* short-circuited W(110)/Hf<sub>0.5</sub>Zr<sub>0.5</sub>O<sub>2</sub>(001)/W(110) capacitor with a polar Pca2_1 film, N = 8 cation planes, ordered solid solution, bcc W coherently strained to the film, abrupt single-domain slab, P measured from cubic Fm-3m fluorite, one monolayer of Ta in place of the top electrode's first plane: PBEsol on r2SCAN+rVV10 geometries (remark: not checked against measurements) interface-averaged electron Schottky barrier in the up-polarized state minus that in the down-polarized state -0.22 eV, energy of the up-polarized state relative to the down-polarized state 0.55 J m⁻²
* orthorhombic (Pca2_1) Hf<sub>0.5</sub>Zr<sub>0.5</sub>O<sub>2</sub>(001) ferroelectric capacitor with Ti-terminated TiN(111) electrodes at zero bias, 8 cation planes thick, ordered alloy, rock-salt TiN strained to fit the film, abrupt single-domain model, polarization counted from cubic fluorite, with Ti in place of all the outermost cations at its top interface: LDA on r2SCAN+rVV10 geometries (remark: not checked against measurements; sensitive to spin; electrons in the film probably pin an interface's barrier) interface-averaged electron Schottky barrier in the up-polarized state minus that in the down-polarized state -0.06 eV